Simulation summary

Compound	Space group	Case	Method	Result
MgCdZn$_{2}$O$_{4}$	Pm	In substitutional on Cd (site 1 of 2), 1 out of 4	DFT-PBE	calculated largest energy gap near the Fermi level 0.745 eV; calculated highest occupied to lowest unoccupied eigenvalue gap 0.000 eV
Hf2TaWC3	R3m	Nb substituting for Ta, 1 in 4	PET-OMat-S (machine-learned potential)	substitution energy 0.32 eV
Ni2GeSi	P21	-	PET-OMat-S (machine-learned potential)	formation enthalpy -0.26 eV/atom
Fe$_{4}$Co	R-3m	Mn substitutional on Co, doped with 25% manganese	revPBE	electronic density of states near the Fermi level (within about 0.4 eV) 0.747 states/eV per atom; spin polarization near the Fermi level 11.52 %; total magnetization of the cell 45.31 Bohr magnetons; maximum spin magnetic moment on a single atom 2.569 Bohr magnetons